Computed values

An O atom (bonded to 2 In and 1 Ga; 3.44 Å from the defect) at an O vacancy (charge +2; the missing O was bonded to 1 In and 2 Ga; nearest metals In at 2.3 Å, Ga at 2.5 Å, Zn at 2.9 Å, Ga at 3.1 Å and Ga at 3.5 Å) in a-InGaZnO4 at a low density of 5.53 g/cm³ was studied in LAK on r²SCAN geometries (remark: such values missed their lab check; a learned potential made the glass), where its NQCC C_Q for ¹⁷O equals 4.58 MHz.